bare Cu(111) versus amorphous HfO2 with 6.7 OH per nm², initial uptake of MoO2Cl2 after the inhibitor 3-hexyne (100 Pa; a full layer wherever it stays), precursor at 10 Pa / transition-state theory on rev-vdW-DF2//r2SCAN+rVV10 (no better than guessing on published processes) (remark: this method missed its lab check on sticking probabilities; first steps on ideal surfaces, not a film's selectivity; one patch of a glass that a learned potential made; the limits are for a further step that takes 1 s or no time; this approach missed its lab check on selectivity; uptake on Cu(111) is rough) / lower bound on the uptake rate on Cu(111) relative to that on HfO₂ at 250 °C, as log10 -2.8 / lower bound on the uptake rate on Cu(111) relative to that on HfO₂ at 400 °C, as log10 -8.4 / lower bound on the uptake rate on Cu(111) relative to that on HfO₂ at 550 °C, as log10 -9.5 / upper limit of log10 of the uptake rate on Cu(111) over that on HfO₂ at 250 °C 0.0 / upper limit of log10 of the uptake rate on Cu(111) over that on HfO₂ at 400 °C -0.1 / upper limit of log10 of the uptake rate on Cu(111) over that on HfO₂ at 550 °C -0.1